With r2SCAN meta-GGA, we obtain for trigonal WMo₃S₃Se₅ in P3m1 (+4.5% shear strain between [0001] and [1-100]) a calculated direct band gap of 0.543 eV.

Calculations on spinel Lu₂CdSe₄ with HSE06@PBE yield a calculated direct band gap of 1.477 eV.

Calculations on monoclinic Al₃B₅N₈ in C2 with HSE06@PBE yield a calculated direct band gap of 4.354 eV.

Calculations on cubic perovskite strontium titanate (+2% biaxial strain in the (111) plane, other dimensions held) with GW (G0W0@LDA) yield a calculated direct band gap of 3.437 eV. As measured, unstrained SrTiO3 (cubic perovskite, Pm-3m) has a smallest direct gap of 3.75 eV (Γ-Γ).